Calculated properties

| Formula | Space group | Case | Theory | Remark | Result | measured |
|---|---|---|---|---|---|---|
| cubic BAs | - | Au on the B site (Au(B)), 1 in every 27 substituted | PBEsol | doubtful | total spin magnetic moment of the cell 0.177 μB; max. atomic spin moment ms 0.018 μB | - |
| α-UB2C | - | (001) facet, d_slab = 8.1 Å | HSE06 | - | computed electronic band gap 0.00 eV | bulk UB2C (β, rhombohedral, R-3m): band gap = 0 eV (a metal, no gap) |
| CsSnSbBr6 | P312 | - | r²SCAN | - | computed electronic band gap 2.78 eV | - |
| ordered SrS0.2Se0.8 | I4/mmm, No. 139 | (100) facet, d_slab = 8.7 Å | HSE06 | - | average nearest-neighbor distance 2.984 Å; separation of the film's two opposite outermost atomic planes 6.773 Å; minimum atomic pair distance r_min 2.896 Å | - |
| layered LiMoO2 | R-3m | neutral Li vacancy, 28-atom cell, from the pure elements | r²SCAN | doubtful: a reported test of magnetic order or of stability may not show what is said of it | E_f 1.72 eV | - |
| MgZnS2 | P-4m2 | Ga substituting for Mg, 1 in 8 | PBEsol | - | computed largest gap near EF 2.123 eV; computed energy gap between occupied and unoccupied states 0.000 eV | - |
| Cs4CaF5 | I4/m, No. 87 | (001) facet, d_slab = 4.5 Å | LDA | doubtful: it includes the strain energy of another functional's geometry | surface energy σ 0.37 J m-2 | - |
| SrMg2Au | Cmcm, No. 63 | La on the Sr site (La(Sr)), 1 in every 8 substituted | PBEsol | - | mean density of states in a window of roughly ±0.4 eV centred on EF 0.552 states/eV per atom | - |
| SrPdP | Amm2 | - | MACE-MPA-0 (machine-learned potential) | - | Voigt–Reuss–Hill shear modulus 34.57 GPa; aggregate Young's modulus Y (VRH) 90.01 GPa; highest Gamma-point phonon wavenumber of the calculated cell 265.6 cm^-1; νH 0.302; polycrystalline longitudinal sound velocity 4.660 km s⁻¹; polycrystalline transverse sound velocity 2.483 km s⁻¹ | - |
| Cd2Mg3ZnS6 | Pm | - | PET-OMAD-S (machine-learned potential) | - | Voigt–Reuss–Hill shear modulus 17.53 GPa; aggregate Young's modulus Y (VRH) 47.93 GPa; highest Gamma-point phonon wavenumber of the calculated cell 356.1 cm^-1; CdZn2S3–CdMg2S3 mixing energy (R3m endmembers as reference) 3.761 meV per atom; νH 0.367; polycrystalline longitudinal sound velocity 4.963 km s⁻¹ | - |
| Co4N | Pm-3m, No. 221 | Mg on the Co site (Mg(Co)) (12-fold site), 6.25% Mg doping | PBEsol+DMFT | - | maximum long-time d-shell magnetic moment in the paramagnetic phase 1.675 μB; maximum equal-time d-shell moment 1.899 μB | - |
| Ta3O7F | Cmmm, No. 65 | (010) facet, d_slab = 10.7 Å | SevenNet-l3i5+D3(BJ) (machine-learned potential) | - | surface energy σ 1.36 J m-2 | - |
| ordered Hg0.5Zn0.5S | R3m, No. 160 | neutral Zn-on-Hg antisite (Zn(Hg)), 28-atom cell, chemical potentials of the pure elements | PBEsol | - | E_f -1.39 eV | - |
| Al2V2O7 | C2/c, No. 15 | (001) facet, d_slab = 9.7 Å | r²SCAN | - | valence band maximum below the vacuum level 5.56 eV | - |
| Pt2Ni3CuAl6 | Cm, No. 8 | Ag on the Pt site (Ag(Pt)) (next to 8 Al, 1 Cu, 4 Ni and 1 Pt), 1 in every 6 substituted | optB88-vdW | doubtful: it includes the strain energy of another functional's geometry | energy of substitution 2.20 eV | - |
| SiS2 | - | sheet | HSE06 | - | computed largest gap near EF 2.333 eV; computed energy gap between occupied and unoccupied states 2.333 eV | - |